| Formula | Space group | Case | Method | Remark | Electron band mass [mₑ] |
|---|---|---|---|---|---|
| orthorhombic CsLiSe | Cmcm | - | PBEsol | - | 0.32 |
| rhombohedral ordered Rb0.5K0.5ClF6 | R-3 | +2% biaxial strain in the (11-20) plane, other dimensions held | PBEsol | doubtful: two programs disagree under PBEsol | 5.43 |
| orthorhombic Hf3GeO8 | Cmmm | - | HSE06 | doubtful | 0.51 |
| InAl7As7P | Cm | - | r2SCAN | doubtful | 0.33 |
| triclinic C32H30O8S2 | P-1 | at 1.5 GPa | PBEsol+D3(BJ) | doubtful | 3.69 |
| monoclinic ordered Ga0.75Al0.125In0.125As0.875Sb0.125 | Cm | - | LAK | - | 0.09 |
| monoclinic MgSiO3 | P2_1/c | - | r2SCAN+D3(BJ) | - | 0.44 |
| tetragonal Rb2NbSeCl5 | I4mm | - | PBEsol | doubtful | 1.72 |
| LiBiO2 | P21/m | - | EV93 | - | 0.75 |
| IrN2 | P21/c | - | MS1 | - | 1.47 |
| C8H32B6CrO2 | P21/c | at 1.5 GPa | HSE06 | not the ground state; doubtful: the cells may be in different spin or electronic states, so their differences needn't come from the stated change | 4.50 |
| orthorhombic BaAg2SiTe3Se | Cmm2 | - | TASK | - | 0.26 |